Computed values

Crystal & Symmetry & Case & Method & Energy relative to the unstrained cell [meV/atom] & Uniaxial stress, positive in tension [GPa] \\
\hline
GeSi3O8 & C2 & +2.4% uniaxial strain along [010], other dimensions held & PBEsol & 0.791 & 1.105 \\
PbGe7 & P3m1 & -2% uniaxial strain along [0001] & SevenNet-0 (machine-learned potential) & 1.043 & -0.633 \\